Task: estimate the r²SCAN-D4//ωB97X-D3(BJ) result for gaseous Y(OH) (name: hydroxoyttrium) (remark: not checked against measurements).
Answer: vertical ionization potential 5.84 eV and adiabatic ionization energy 5.81 eV

Q: What does r2SCAN meta-GGA give for an O atom (bonded to 4 In; 3.31 Å from the defect) at interstitial H (charge -1; as H on metal; nearest metals Zn at 1.6 Å, In at 2.3 Å, In at 2.5 Å, Zn at 2.8 Å and In at 3.1 Å) in amorphous In-Zn oxide (In:Zn = 1:2) (remark: such values missed their lab check; a learned potential made the glass; the structure isn't a minimum in HSE06; usually not the lowest form at this charge; includes a lasting rearrangement of the glass)?
A: The ¹⁷O QCC (C_Q) is 3.92 MHz and the quadrupolar asymmetry parameter ηQ is 0.29.